| formula | case | method | remark | Hirshfeld moment on Ir [μB] | total spin magnetic moment [μB] |
|---|---|---|---|---|---|
| one Ir atom on free-standing graphene with a four-atom hole (one C and its three neighbours) | where it lands | r2SCAN+rVV10 | the spin state depends on the k-mesh | 0.00 | 0 |
| Ir (single atom) / free-standing pristine 1L 1T-TiS2 | adatom at its binding site | r2SCAN+rVV10 | the spin state depends on the k-mesh | 0.00 | 0 |